DFT results

DFT (LDA) gives the (010) surface plane of orthorhombic Pd4Pt3Hf [Immm] (t_film = 9.9 Å) a density of states within about 0.2 eV of the Fermi level of 0.865 states/eV per atom. hybrid DFT (HSE06) predicts that the (10-10) surface plane of hexagonal RuY3Ba [P63/mmc] (t_film = 20.2 Å) has a density of states within about 0.2 eV of the Fermi level of 0.925 states/eV per atom.